At the r2SCAN+rVV10 level, the ligand transfer F* + SiHCl(CH3)2 → Cl* + SiHF(CH3)2, which hands Cl to a top Al atom (originally bonded to 2 O and 2 F) on fluorinated α-Al2O3(0001) with 10.2 F/nm² (periodic surface cell, 1.37 nm² in area) (remark: the starting site has a lower form) shows a Cl-Al separation at the saddle point (bond formed in the reaction) of 2.20 Å, a Si-F separation at the saddle point (bond formed in the reaction) of 2.02 Å, a Si-Cl separation at the saddle point (bond broken in the reaction) of 2.58 Å, a F-Al separation at the saddle point (bond broken in the reaction) of 1.74 Å and an ω_imag at the TS, lower bound on its absolute value of 168 1/cm. At the r2SCAN+rVV10 level, the ligand transfer F* + NbCl5 → Cl* + NbFCl4, which hands Cl to the added Al atom (originally bonded to 5 F) on α-AlF3 (01-12) surface with one additional AlF3 unit on it (periodic surface cell, 1.92 nm² in area) shows a Cl-Al separation at the saddle point (bond formed in the reaction) of 2.15 Å, a Nb-F separation at the saddle point (bond formed in the reaction) of 1.94 Å, a Nb-Cl separation at the saddle point (bond broken in the reaction) of 2.79 Å, a F-Al separation at the saddle point (bond broken in the reaction) of 2.37 Å and an ω_imag at the TS, lower bound on its absolute value of 78 1/cm.